DFT results

At the HSE06 level, a C_As-V_As pair in ZB gallium arsenide (charge +1, spin 1/2, about Cs symmetry, nucleus: As with 4 Ga at 2.45 to 2.48 Å, 2.45 Å from the atom with the most spin, mean of 2 alike) (remark: this charge is never the stable one; the isotropic part lacks core polarization; in a test radical the isotropic part was over 25% off the all-electron value) shows a smallest-magnitude principal value of the ⁷⁵As hyperfine tensor of 14.8 MHz, a ⁷⁵As principal hyperfine coupling constant of intermediate magnitude of 18.2 MHz and an arsenic-75 hyperfine tensor eigenvalue with the largest absolute value of 44.8 MHz.